HSE06 hybrid DFT predicts that a (100)-oriented surface of BaGd<sub>2</sub>O<sub>4</sub> (space group Pnma) (top layer half a plane of Ba, then O, from the bulk band edges) has an electron affinity of -0.66 eV.
HSE06 hybrid DFT gives a (010)-oriented surface of CaSeO<sub>4</sub> (space group Cmce) (top layer O, then CaSeO<sub>2</sub>, from the bulk band edges) an electron affinity of 3.30 eV.
HSE06 hybrid DFT predicts that the (101) surface of Cu2GaAlS4 (space group I-4) (ending in S over Ga, S and Al, from the bulk band edges) has an electron affinity of 3.58 eV.
HSE06 hybrid DFT gives a (11-1)-oriented surface of Ge<sub>2</sub>MoO<sub>6</sub> (space group C2/c) (top layer O, then Ge, from the bulk band edges) an electron affinity of 4.69 eV.
HSE06 hybrid DFT predicts that a (100)-oriented surface of CaHfSiO<sub>5</sub> (space group C2/c) (top layer O, then O and CaHfSiO, from the bulk band edges) has an electron affinity of 1.33 eV.
r2SCAN meta-GGA predicts that a (10-14)-oriented surface of alpha-AlF<sub>3</sub> (space group R-3c) (top layer F, then AlF, from the bulk band edges) has an electron affinity of 3.87 eV.
HSE06 hybrid DFT predicts that a (11-20)-oriented surface of MgAl<sub>2</sub>O<sub>4</sub> (space group P3m1) (top layer half a plane of AlO<sub>2</sub>, then MgAlO<sub>2</sub>, from the bulk band edges) has an electron affinity of 0.73 eV.
r2SCAN+rVV10 gives a (010)-oriented surface of LiBH<sub>4</sub>·H<sub>2</sub>O (space group P2<sub>1</sub>/c) (top layer 2 H, then O, from the bulk band edges) an electron affinity of 0.59 eV.
HSE06 hybrid DFT predicts that a (001)-oriented surface of SrSc<sub>2</sub>Se<sub>4</sub> (space group Pnma) (top layer Se, then Sr, from the bulk band edges) has an electron affinity of 3.90 eV.
HSE06 hybrid DFT predicts that the (103) surface of La2O2Te (space group I4/mmm) (ending in O over La2Te, from the bulk band edges) has an electron affinity of 1.64 eV.
HSE06 hybrid DFT predicts that the (211) surface of InS (space group I4/mmm) (ending in S over In, from the bulk band edges) has an electron affinity of 4.28 eV.
HSE06 hybrid DFT gives a (210)-oriented surface of ordered In<sub>0.25</sub>Ga<sub>0.75</sub>As (space group P-43m) (top layer As, then InGa, from the bulk band edges) an electron affinity of 3.78 eV.
HSE06 hybrid DFT predicts that a (11-20)-oriented surface of ordered ZnTe<sub>0.5</sub>Se<sub>0.5</sub> (space group P3m1) (top layer Zn<sub>2</sub>TeSe, then Zn<sub>2</sub>TeSe, from the bulk band edges) has an electron affinity of 4.01 eV.
r2SCAN meta-GGA gives a (0001)-oriented surface of Rb<sub>2</sub>LiGaF<sub>6</sub> (space group R-3m) (top layer half a plane of Li, then Rb, from the bulk band edges) an electron affinity of -0.06 eV.
HSE06 hybrid DFT predicts that the (110) surface of Mg2TeSe (space group I-42d) (ending in Mg over TeSe, from the bulk band edges) has an electron affinity of 3.20 eV.
r2SCAN+U predicts that a (110)-oriented surface of FeTiTaO<sub>6</sub> (space group P4<sub>2</sub>nm) (top layer 3 O, then Fe<sub>2</sub>Ti<sub>2</sub>Ta<sub>2</sub>O<sub>6</sub>, from the bulk band edges) has an electron affinity of 5.20 eV.
r2SCAN meta-GGA gives a (0001)-oriented surface of Sm<sub>2</sub>O<sub>2</sub>Se (space group P-3m1) (top layer O, then Sm, from the bulk band edges) (remark: 4f levels left out) an electron affinity of 2.21 eV.
HSE06 hybrid DFT gives the (001) surface of BaSrTi2O6 (space group P4/mmm) (ending in BaO over TiO2, from the bulk band edges) an electron affinity of 0.36 eV.
r2SCAN meta-GGA gives a (010)-oriented surface of Rb<sub>2</sub>Cu(H<sub>2</sub>P<sub>2</sub>O<sub>7</sub>)<sub>2</sub>·2H<sub>2</sub>O (space group P-1) (top layer half a plane of O, then H, from the bulk band edges) an electron affinity of 5.15 eV.
r2SCAN meta-GGA predicts that a (101)-oriented surface of FeAl<sub>3</sub> (space group P4<sub>2</sub>/mnm) (top layer Al, then Al and Al, from the bulk band edges) has an electron affinity of 3.78 eV.
HSE06 hybrid DFT predicts that a (010)-oriented surface of perovskite NdTiO<sub>3</sub> (top layer half a plane of NdO, then O, from the bulk band edges) (remark: 4f levels left out) has an electron affinity of 0.84 eV.
HSE06 hybrid DFT predicts that a (10-13)-oriented surface of BiSiTe<sub>3</sub> (space group P-31m) (top layer Te, then Te, half a plane of Si<sub>2</sub>Te<sub>2</sub>, Bi, Te and Te, from the bulk band edges) has an electron affinity of 4.01 eV.
r2SCAN+U gives a (10-1)-oriented surface of Cu<sub>2</sub>CoB<sub>2</sub>O<sub>6</sub> (space group P2<sub>1</sub>/c) (top layer O, then 2 Cu and 2 O, from the bulk band edges) an electron affinity of 4.59 eV.
r2SCAN meta-GGA gives the (120) surface of Cu2FeSiS4 (space group Pmn21) (ending in CuS over SiS and CuS, from the bulk band edges) an electron affinity of 4.42 eV.
HSE06 hybrid DFT gives a (110)-oriented surface of BaMo(PO<sub>4</sub>)<sub>2</sub> (space group P-1) (top layer O, then O, from the bulk band edges) an electron affinity of 4.74 eV.
Experiment gives SiO2 (phase not stated) an electron affinity of 0.9 eV. r2SCAN meta-GGA predicts that a (010)-oriented surface of SiO<sub>2</sub> (space group Ibam) (top layer O, then Si, from the bulk band edges) has an electron affinity of 3.02 eV.
HSE06 hybrid DFT gives a (001)-oriented surface of C<sub>6</sub>H<sub>6</sub>Cl<sub>2</sub>FeN<sub>2</sub>S<sub>2</sub> (space group C2/c) (top layer S, then H, from the bulk band edges) an electron affinity of 1.87 eV.
r2SCAN+rVV10 predicts that a (001)-oriented surface of ordered Mg<sub>0.5</sub>Cd<sub>0.5</sub>Te<sub>0.25</sub>Se<sub>0.75</sub> (space group C2) (top layer half a plane of Te, then Cd, from the bulk band edges) has an electron affinity of 4.73 eV.
HSE06 hybrid DFT predicts that a (010)-oriented surface of KSb<sub>2</sub>(PO<sub>4</sub>)(SO<sub>4</sub>)<sub>2</sub> (space group P-1) (top layer half a plane of O, then half a plane of O and OS, from the bulk band edges) has an electron affinity of 2.82 eV.
r2SCAN meta-GGA predicts that the Cs1 H1 O8 P2 Zn2 (111) surface (space group Cmce) (top layer half a layer of Cs, then 2 O, from the bulk band edges) has an electron affinity of 1.79 eV.
HSE06 hybrid DFT gives a (011)-oriented surface of ordered AgCd<sub>0.5</sub>Zn<sub>1.5</sub>GaS<sub>4</sub> (space group P1) (top layer Ag, then S, from the bulk band edges) an electron affinity of 3.99 eV.
r2SCAN+rVV10 predicts that a (-111)-oriented surface of C<sub>7</sub>H<sub>9</sub>Cl<sub>4</sub>Hg<sub>2</sub>NO (space group P-1) (top layer H, then H and H, from the bulk band edges) has an electron affinity of 3.64 eV.